{"formula": "BAs", "sg": "F-43m", "case": "Ga on B's site at the coherent twin boundary on (111), a rotation twin, charge 0", "xc": "r2SCAN (VASP)", "remark": "not checked against measurements; no larger than its uncertainty", "change in the fault energy per 1% of sites (of the B sites, estimated for a dilute random solution) [mJ/m²]": 0.0}